DFT results

formula & symmetry & case & theory & result & experimental value \\
\hline
Li2S & P4/nmm & - & hybrid DFT (HSE06) & net magnetization 0.00 μ_B/atom & - \\
CaZrN2 & R-3m & - & hybrid DFT (HSE06) & computed electronic band gap 1.40 eV & - \\
HfTa$_{3}$VC$_{5}$ (hafnium tantalum vanadium carbide) & No. 8 & without spin polarization & DFT (r2SCAN) & ρ 12.57 g cm⁻³; cohesive energy E$_{c}$ 8.01 eV atom⁻¹; D(E$_{F}$) 0.363 per eV per atom & - \\
Na$_{2}$ReCl$_{6}$ (sodium rhenium chloride) & No. 2 & - & r2SCAN+rVV10 & formation energy per atom -1.40 eV atom⁻¹ & - \\
Bi$_{3}$O$_{3}$(OH)S & No. 11 & - & r2SCAN+rVV10 & volume 15.2 A^3/atom & - \\
ThPSe & No. 129 & - & DFT (r2SCAN) & net magnetization 0.00 μ_B/atom & - \\
LaBe3As3 & P63/mmc & - & r2SCAN+rVV10 & net magnetization 0.00 μ_B/atom & - \\
Y2Mg3Sb4 & P-3m1 & - & DFT (r2SCAN) & volume 29.4 A^3/atom & - \\
ScMnCo$_{2}$C (scandium manganese cobalt carbide) & No. 123 & - & DFT (r2SCAN) & largest atomic magnetic moment 3.59 μB; magnetic polarization J 0.00 T; magnitude of the spin polarization at the Fermi level 0.0 %; energy advantage of parallel spin alignment over the best alternative arrangement -6 meV per magnetic atom & - \\
CrFeNi$_{2}$ intermetallic & No. 123 & j: 0.7, double counting: fixed, kelvin: 600 & PBEsol+DMFT at 600 K with J = 0.7 eV and a fixed double counting, paramagnetic & charge gap of the paramagnetic DMFT solution 0.0 eV; DMFT mass enhancement 2.8; Sommerfeld parameter γ per f.u. in dynamical mean-field theory (DMFT) 52.4 mJ/(mol K²); maximum persistent local magnetic moment along one axis in the paramagnetic state (DMFT) 1.9 μB; largest DMFT instantaneous local moment m$_{inst}$ along the spin quantisation axis 2.76 μB & - \\
Tl$_{2}$PdBr$_{6}$ (thallium palladium bromide) & No. 225 & - & r2SCAN+rVV10 & volume 29.1 A^3/atom & - \\
wakefieldite (YVO$_{4}$) & - & - & DFT (r2SCAN) & ρ 4.24 g cm⁻³; decomposition energy (negative if stable) -205 meV per atom; cohesive energy E$_{c}$ 6.65 eV atom⁻¹ & density 4.23 g/cm³ (single crystal, 300 K) \\
ordered K$_{0.4}$Na$_{1.6}$O & No. 166 & - & hybrid DFT (HSE06) & computed minimum direct band gap 2.60 eV & - \\
Sr2PI & R-3m & - & DFT (r2SCAN) & optical dielectric constant calculated with r2SCAN 5.06 & - \\
Ca$_{7}$Bi$_{2}$S$_{10}$ (calcium bismuth sulfide) & No. 166 & - & hybrid DFT (HSE06) & computed minimum direct band gap 2.09 eV & - \\
FeCo$_{2}$Zn intermetallic & No. 225 & - & DFT-PBE & ρ 8.58 g cm⁻³; decomposition energy (negative if stable) 15 meV per atom; cohesive energy E$_{c}$ 4.06 eV atom⁻¹; D(E$_{F}$) 0.88 per eV per atom & - \\